First-principles data

When InCu16B15Se32 (I-4, no. 82) is calculated with r2SCANh, the density is 5.73 g cm⁻³ and the energy relative to competing phases is 20 meV per atom.

When Y2SbSe (Pmmn, no. 59) is calculated with DFT-r2SCAN, the density is 5.83 g cm⁻³, the energy relative to competing phases is 9 meV per atom, the cohesive energy is 5.04 eV per atom and the DOS(EF) is 0.35 per eV per atom.

We ran r2SCAN+rVV10 on CsGaP (P21/c) and found that its density is 4.48 g cm⁻³, its energy relative to competing phases is 94 meV per atom and its cohesive energy is 2.90 eV per atom.

We ran r2SCAN+rVV10 on Ag3CeTe3 (R-3, no. 148) and found that its density is 7.11 g cm⁻³, its energy relative to competing phases is 12 meV per atom and its cohesive energy is 3.73 eV per atom.

We ran DFT-r2SCAN on HTT NiLa2O4 (ISPIN = 1) and found that its density is 6.73 g cm⁻³, its cohesive energy is 6.29 eV per atom and its DOS(EF) is 0.517 per eV per atom. In experiments on NiLa2O4 (Fmmm), the density is 7.02 g/cm³ (powder, 298 K, from literature cell parameters, X-ray density).

We ran DFT-r2SCAN on ErSiO (R-3m) and found that its density is 7.03 g cm⁻³ and its energy relative to competing phases is -5 meV per atom.

When TlScF6 (R-3) is calculated with r2SCAN+rVV10, the density is 5.28 g cm⁻³, the energy relative to competing phases is 41 meV per atom and the cohesive energy is 4.62 eV per atom.

We ran r2SCAN+rVV10 on In3PdMg (P2_1/c, no. 14) and found that its density is 7.60 g cm⁻³, its energy relative to competing phases is 26 meV per atom, its cohesive energy is 3.17 eV per atom and its DOS(EF) is 0.38 per eV per atom.

We ran DFT-r2SCAN on Nb4Fe2N (Fd-3m) and found that its density is 8.28 g cm⁻³, its energy relative to competing phases is -6 meV per atom, its cohesive energy is 6.17 eV per atom and its DOS(EF) is 0.63 per eV per atom.

When ordered Ba0.75Sr0.25O (Pm-3m, no. 221) is calculated with DFT-r2SCAN, the density is 5.74 g cm⁻³, the energy relative to competing phases is 36 meV per atom and the cohesive energy is 5.17 eV per atom.

When ordered ZnSe0.25S0.75 (R3m, no. 160) is calculated with r2SCAN+rVV10, the density is 4.51 g cm⁻³, the energy relative to competing phases is 10 meV per atom and the cohesive energy is 3.25 eV per atom.

We ran DFT-r2SCAN on Ho3RhO6 (R-3) and found that its density is 8.59 g cm⁻³ and its energy relative to competing phases is 30 meV per atom.